OH-terminated α-cristobalite SiO2(101) (4.9 single silanols/nm²), etch step (*O)SiF3 + HF(g) → *OH + SiF4(g) (HF breaking the last Si-O back bond, with a neighbouring group of the surface as the proton's relay; once the site has reacted with 2 HF), cell area 1.63 nm² by r²SCAN+rVV10 -> zero-point correction to the activation barrier (from the adsorbed state) 0.02 eV, zero-point correction to the transition-state energy (relative to the separated reactants) 0.10 eV, zero-point correction to the adsorption energy before reaction 0.07 eV, zero-point correction to the reaction energy (from the separated reactants to the separated products) 0.07 eV